{"formula": "ordered In₀.₄Sc₀.₆N", "sg": "R3m, rhombohedral", "xc": "r²SCAN", "ρ_calc [g/cm^3]": 4.816, "mean nearest-neighbor separation [Å]": 2.121, "lattice parameter a [Å]": 3.494, "c-axis length [Å]": 42.51, "average distance from the Sc site to its 4 nearest neighbors [Å]": 2.120}
{"formula": "MgLi₂SiS₄", "sg": "P1, triclinic", "xc": "B3LYP", "remark": "doubtful: it includes the strain energy of another functional's geometry", "energy relative to the I4̄2m ordering [meV per atom]": 99.07}